ScZrN2 [I4_1/amd]; r2SCAN; formation energy from the elements: -2.10 eV per atom
EuCl2 (europium(II) chloride) [Fm-3m]; r2SCAN+rVV10; V/N: 27.3 Å3/atom
LiLa2O2(PO4) [P2/c]; HSE06; calculated min. direct gap: 6.38 eV
K3SbBr6 [R-3]; r2SCAN+rVV10; formation energy from the elements: -1.44 eV per atom